Simulation summary

## a-InGaZnO4 model prepared by cooling at 270 K/ps, O atom (bonded to 3 In and 1 Ga; 2.97 Å from the defect) at interstitial H (charge -1; as a hydroxyl; nearest metals Ga at 2.5 Å, Ga at 2.6 Å, Zn at 2.6 Å, In at 2.7 Å and Ga at 2.8 Å)
HSE06 on r²SCAN geometries results
remark: such values missed their lab check; a learned potential made the glass; it may ionize in a larger cell; metals trap two of the electrons, and in HSE06 such forms are almost never as stable as charge +1; includes a lasting rearrangement of the glass
oxygen-17 quadrupolar coupling C_Q: -3.39 MHz